Compound & Symmetry & Case & Theory & Electronic density of states near the Fermi level (within about 0.4 eV) [states/eV per atom] \\
\hline
HfIn2 & P4/mmm & Sn substituting for In, 1 in 16 & r2SCAN+D3(BJ)-ATM+SOC & 0.639 \\